Calculated properties

r2SCAN with HSE06 band edges gives an interstitial H atom in MgSiAsP (I2₁2₁2₁, no. 24) (growth conditions giving the lowest defect formation energy) a formation energy with Fermi level in mid gap of 1.38 eV.